Simulation summary

formula, system, theory, remark, "gain in integrated IR intensity per cell, taken as that of one line of matching height [km/mol]"
H–Si(100)(2×1) with one Si–H bond per dimer atom, "gain peak (mostly the antisymmetric C-H stretch of CH3 bonded to Al) in the infrared difference spectrum (after less before, reacting groups only, field normal to the surface, 20 cm-1 line width) of the step Si-H* + AlMe3 → Si-AlMe2* + CH4, in-plane cell area of 1.2 nm²", r2SCAN+rVV10, not checked against measurements; the product may have lower forms, 11
"hydroxylated α-cristobalite SiO2(101) (single silanols, 4.9 OH/nm²)", "gain peak (mostly the symmetric C-H stretch of CH2 bonded to C and N) in the infrared difference spectrum (after less before, reacting groups only, field normal to the surface, 20 cm-1 line width) of the step O-SiMe3* + SiH2(NEt2)2 → O-SiH2(NEt2)* + SiMe3(NEt2) (earlier: SiMe3(NMe2) binds at O-H and loses NMe2 as HNMe2), in-plane cell area of 1.6 nm²", r2SCAN+rVV10, not checked against measurements; the product may have lower forms, 27
adsorbate-free Cu(110), "gain peak (mostly the antisymmetric deformation of CH3 bonded to N) in the infrared difference spectrum (after less before, reacting groups only, field normal to the surface, 20 cm-1 line width) of the step SiMe3(NMe2) → SiMe3* + NMe2*, in-plane cell area of 1.1 nm²", r2SCAN+rVV10, not checked against measurements; the product may have lower forms, 2.3
hydroxylated alpha-Al2O3 (0001) carrying 15.3 × 10¹⁴ bridging OH/cm², "gain peak (mostly the O-H stretch of OH bonded to two Al) in the infrared difference spectrum (after less before, reacting groups only, field normal to the surface, 20 cm-1 line width) of the step O-H* + (O)2MoF4* → (O)3MoF3* + HF (earlier: MoF6 binds at O-H and loses F as HF, then the grafted group loses F as HF to another O-H), in-plane cell area of 1.4 nm²", r2SCAN+rVV10, not checked against measurements; the product may have lower forms, 14